Task: estimate the LAK on r²SCAN geometries result for an In atom (neighbours O at 2.11, 2.12, 2.14, 2.19, 2.24 and 2.36 Å; nearest metal Ga at 3.00 Å; 5.23 Å from the defect) at an O vacancy (charge +1; the missing O was bonded to 1 In and 2 Zn; nearest metals Zn at 1.7 Å, In at 2.2 Å, Zn at 2.3 Å, Zn at 3.7 Å and In at 4.0 Å) in low-density amorphous InGaZnO4 (5.24 g/cm³) (remark: a learned potential made the glass; this form is never the stable one in HSE06).
Answer: spin-up minus spin-down s-electron count in the atomic PAW sphere 0.004 electrons, p-orbital spin population in the atom's PAW sphere 0.003 electrons and nd↑ − nd↓ in the atom's PAW sphere 0.002 electrons